First-principles data

MgCd₇Te₈ in I4̄2m, Al_Cd (site 3 of 3), 1/14 substitution by PET-OMat-S (machine-learned potential) => ΔE_sub 0.4 eV
VMo2S4 in P-1, Cr substituting for Mo, 1 in 8 by MACE-MPA-0 (machine-learned potential) => ΔE_sub 0.3 eV
beta-Y₂Si₂O₇, Sc_Y, 1/6 substitution by HSE06 hybrid DFT (remark: doubtful: it includes the strain energy of another functional's geometry) => ΔE_sub 0.4 eV
V2Al3 in P4/m, In substituting for Al (next to 6 Al and 6 V), 1 in 18 by r2SCAN+rVV10+SOC (remark: doubtful: it includes the strain energy of another functional's geometry) => ΔE_sub 1.0 eV
Cu₂ZnO₄ in I4₁/amd, Cd_Zn, 1/4 substitution by r2SCAN+D3(BJ) (remark: not the ground state) => ΔE_sub 1.2 eV
Bi₂Sb₂STe₅ in P1̄, Hf_Sb, 1/6 substitution by PET-OMat-S+D3(BJ) (machine-learned potential) => ΔE_sub -2.2 eV
TiPdSi in Pnma, In_Si, 1/8 substitution by DFT-LDA (remark: doubtful: it includes the strain energy of another functional's geometry) => ΔE_sub 2.2 eV
Nb₂Tl₅S₄Cl₉ in Immm, Pb_Tl (6-fold site), 1/10 substitution by SevenNet-l3i5 (machine-learned potential) => ΔE_sub -0.1 eV
SrCa5Se6 in C2/m, As substituting for Se (site 1 of 2), 1 in 18 by r2SCAN meta-GGA => ΔE_sub 3.1 eV
In6P2AsSb3 in Pm, Bi substituting for Sb (site 3 of 3), 1 in 6 by HSE06 hybrid DFT (remark: doubtful: it includes the strain energy of another functional's geometry) => ΔE_sub 0.5 eV
Ba4Sn3O10 in I4/mmm, Pb substituting for Sn (site 2 of 2), 1 in 6 by GAM (remark: doubtful: it includes the strain energy of another functional's geometry) => ΔE_sub 2.7 eV
ScAs₃S₆ in P2₁/m, Cl_S (site 2 of 6), 1/24 substitution by rVV10 => ΔE_sub 0.0 eV
Cu₂Ga₂SeTe₃ in C2, Hg_Ga, 1/8 substitution by PBEsol+D3(BJ) (remark: doubtful: it includes the strain energy of another functional's geometry) => ΔE_sub 0.8 eV
La₂Au₃Ag in Fmmm, Hg_Au (site 1 of 2), 1/18 substitution by HSE06 hybrid DFT => ΔE_sub 0.2 eV
AgCuGa₄ in P4/mmm, Mg_Ag, 1/4 substitution by PET-MAD-S 1.6 (machine-learned potential) => ΔE_sub 0.2 eV
La2Pt3HfGe4 in C222, Sb substituting for Ge (site 1 of 3), 1 in 12 by optB88-vdW (remark: doubtful: it includes the strain energy of another functional's geometry) => ΔE_sub 0.8 eV
thortveitite-type Ca₂As₂O₇ in C2/m, Se_O (site 1 of 3), 1/21 substitution by r2SCAN+D3(BJ) (remark: doubtful: the cell's symmetry or starting geometry may have kept it from a lower structure) => ΔE_sub 3.9 eV
RbNbCl₆ in R3̄m, Se_Cl, 1/24 substitution by r2SCAN meta-GGA (remark: doubtful: it includes the strain energy of another functional's geometry) => ΔE_sub 2.5 eV
LaCuHf2N4 in Cmcm, Y substituting for La, 1 in 6 by HSE06 hybrid DFT (remark: doubtful: it includes the strain energy of another functional's geometry) => ΔE_sub -0.1 eV
In₂AlAs₃ in P6₃mc, Sn_In (site 1 of 2), 1/16 substitution by r2SCAN+D3(BJ) (remark: doubtful) => ΔE_sub 1.2 eV
ZrNbO₄F in P222₁, Ta_Zr, 1/4 substitution by MACE-MPA-0 (machine-learned potential) => ΔE_sub 2.1 eV
Nb₄CuSi in P4/mcc, Pd_Cu, 1/8 substitution by r2SCAN meta-GGA => ΔE_sub -0.3 eV
LiNbO2 in P63/mmc, Ag substituting for Nb, 1 in 8 by SCAN+rVV10 (remark: doubtful: it includes the strain energy of another functional's geometry) => ΔE_sub 6.6 eV
C54 RuAl₂, Cd_Ru, 1/8 substitution by r2SCAN+SOC (remark: doubtful: it includes the strain energy of another functional's geometry) => ΔE_sub 4.6 eV
In7P5As2 in I-4m2, Zn substituting for In (site 2 of 4), 1 in 14 by DFT-LDA (remark: doubtful: it includes the strain energy of another functional's geometry) => ΔE_sub 0.6 eV
W7Mo in R-3m, Ta substituting for Mo, 1 in 4 by HSE06 hybrid DFT (remark: doubtful) => ΔE_sub -0.7 eV
CdP₂ in Pna2₁, W_Cd, 1/8 substitution by PET-OMat-S+D3(BJ) (machine-learned potential) => ΔE_sub 2.2 eV
VPt3Te8 in P-3m1, Ta substituting for Pt (site 2 of 2), 1 in 9 by r2SCAN+D3(BJ) => ΔE_sub 1.5 eV
Ru2RhAl3 in P4/mmm, Au substituting for Rh, 1 in 4 by AM05 (remark: doubtful: it includes the strain energy of another functional's geometry) => ΔE_sub 1.0 eV
Ba₃ScNb₂O₉ in P3̄m1, Cs_Ba (site 2 of 2), 1/6 substitution by PET-OMat-S (machine-learned potential) => ΔE_sub 2.2 eV
HfTi₅N₄O₆ in Cm, Zr_Ti (site 2 of 5), 1/15 substitution by r2SCAN+rVV10 => ΔE_sub -0.5 eV
LaCo₄B in P6/mmm, Ca_La (20-fold site), 1/6 substitution by r2SCAN+rVV10 (remark: doubtful: it includes the strain energy of another functional's geometry) => ΔE_sub 0.3 eV